Calculations on ordered K1.5Na0.5SnO3 in C2/m with HSE yield a volume of 14.2 Å³ per atom.